Q: What does the learned potential PET-MAD, at its own relaxed structure and not DFT's give for trigonal Pa₂CsP₃ [P-3m1, trigonal]?
A: The volume in a learned potential, at its own relaxed structure is 26.83 Å³ per atom, the formation energy in a learned potential, at its own relaxed structures is -1.352 eV per atom and the energy above rivals in a learned potential, at its own relaxed structures is 3 meV per atom.

Task: estimate the the learned potential PET-MAD, at its own relaxed structure and not DFT's result for tetragonal BeHf₈CsTe₄ [I-4, tetragonal].
Answer: volume in a learned potential, at its own relaxed structure 29.24 Å³ per atom, formation energy in a learned potential, at its own relaxed structures -0.429 eV per atom and energy above rivals in a learned potential, at its own relaxed structures 178 meV per atom

Q: What does the learned potential PET-OMATPES, at its own relaxed structure and not DFT's give for hexagonal Al₂Co₃Y [P6/mmm, hexagonal]?
A: The volume in a learned potential, at its own relaxed structure is 14.54 Å³ per atom, the formation energy in a learned potential, at its own relaxed structures is -0.323 eV per atom and the energy above rivals in a learned potential, at its own relaxed structures is 104 meV per atom.

Task: estimate the the learned potential PET-MAD, at its own relaxed structure and not DFT's result for rhombohedral TiPa₂KP₄ [R-3m, rhombohedral].
Answer: volume in a learned potential, at its own relaxed structure 22.44 Å³ per atom, formation energy in a learned potential, at its own relaxed structures -1.289 eV per atom and energy above rivals in a learned potential, at its own relaxed structures 82 meV per atom